Simulation summary

Compound & Space group & Theory & Mean electron effective mass [m_e] \\
\hline
Na$_{6}$STeCl$_{2}$ & C2, No. 5 & GGA-PBE & 0.31 \\